Simulation summary

W3MoC4 (#187) was studied in phonons alone in PBEsol, at 300 K, where its electron mean free path at 300 K equals 23.4 nm. Within phonons alone in PBEsol, at 300 K, Ta2CrOs (#225) is found to have an electron mean free path at 300 K of 30.4 nm. Within phonons alone in PBEsol, at 300 K, Sr3CaPt2 (#115) is found to have an electron mean free path at 300 K of 48.0 nm. Within phonons alone in PBEsol, at 300 K, Hf2CS MAX phase is found to have an electron mean free path at 300 K of 25.2 nm. Within phonons alone in PBEsol, at 300 K, NbRe (#221) is found to have an electron mean free path at 300 K of 41.8 nm. Within phonons alone in PBEsol, at 300 K, MgAl2Si2 (P-3m1) is found to have an electron mean free path at 300 K of 8.7 nm. Within phonons alone in PBEsol, at 300 K, TiNbB4 (P6/mmm) is found to have an electron mean free path at 300 K of 17.6 nm. Within phonons alone in PBEsol, at 300 K, Hf2CP (#194) is found to have an electron mean free path at 300 K of 5.3 nm. LiNiH2 (P4/mmm) was studied in phonons alone in PBEsol, at 300 K, where its electron mean free path at 300 K equals 16.2 nm. SrCoSi (#129) was studied in phonons alone in PBEsol, at 300 K, where its electron mean free path at 300 K equals 11.0 nm. Within phonons alone in PBEsol, at 300 K, Ti2CS (P63/mmc) is found to have an electron mean free path at 300 K of 20.6 nm. Within phonons alone in PBEsol, at 300 K, LiRe2Rh3 (#187) is found to have an electron mean free path at 300 K of 4.9 nm. WTc2Sn (#225) was studied in phonons alone in r2SCAN, at 300 K, where its electron mean free path at 300 K equals 10.2 nm. Within phonons alone in PBEsol, at 300 K, L12 TaRh3 (#221) is found to have an electron mean free path at 300 K of 14.0 nm. Within phonons alone in PBEsol, at 300 K, Sc2BC2 (I4/mmm) is found to have an electron mean free path at 300 K of 8.6 nm. Within phonons alone in PBEsol, at 300 K, TaTc (#221) is found to have an electron mean free path at 300 K of 45.5 nm. VMo2Re (#225) was studied in phonons alone in PBEsol, at 300 K, where its electron mean free path at 300 K equals 10.1 nm. CaThB2N2 (#38) was studied in phonons alone in PBEsol, at 300 K, where its electron mean free path at 300 K equals 5.7 nm. Within phonons alone in PBEsol, at 300 K, LaRuSiH (#129) is found to have an electron mean free path at 300 K of 6.5 nm. ditantalum nitride (#164) was studied in phonons alone in PBEsol, at 300 K, where its electron mean free path at 300 K equals 7.3 nm. Within phonons alone in PBEsol, at 300 K, CsLaHg2Cd2 (P-3m1) is found to have an electron mean free path at 300 K of 4.6 nm. SrZn5 (#191) was studied in phonons alone in PBEsol, at 300 K, where its electron mean free path at 300 K equals 9.1 nm. Within phonons alone in PBEsol, at 300 K, NaPd2Zn3 (#191) is found to have an electron mean free path at 300 K of 21.9 nm. BaAuGe (#44) was studied in phonons alone in PBEsol, at 300 K, where its electron mean free path at 300 K equals 10.7 nm.